Calculated properties

Within MACE-MPA-0+D3(BJ) (machine-learned potential), AlInSi2S6 (Cm) (-1.2% uniaxial strain along [100]) is found to have a strain energy per atom of 0.466 meV atom⁻¹ and an axial stress under uniaxial loading (tensile positive) of -0.620 GPa.

Within SCAN, NbCo2Cu (Fm-3m) (-0.75% biaxial strain in the (001) plane) is found to have a volume per atom of 12.0 Å3/atom.

Within HSE06, InGa6P5As2 (R3m) (-1.5% uniaxial strain along [11-20]) is found to have a computed band-gap energy of 1.23 eV.

NbTiMn4 (F-43m) was studied in r2SCAN (remark: doubtful), where its volume per atom equals 13.4 Å3/atom.